First-principles data

According to PBEsol on HSE06 geometries, a nitrogen–nitrogen defect pair (N_O–N_O) in quartz-type GeO2 (q = -1, S = 1/2, approximately C1 symmetry) (remark: this charge is never the stable one) has an integrated spin density summed over all Ge sites of 0.02 electrons, an integrated spin density summed over all N sites of 0.91 electrons and an integrated spin density summed over all O sites of 0.07 electrons.

At the HSE level, a substitutional technetium impurity at the silicon site in zinc-blende Si0.5Ge0.5 (F-43m, No. 216) (an ordered alloy, charge 0, spin 1/2, about D2d symmetry) shows an integrated spin density summed over all Ge sites of -0.12 electrons, an integrated spin density summed over all Si sites of 0.04 electrons and an integrated spin density summed over all Tc sites of 1.08 electrons.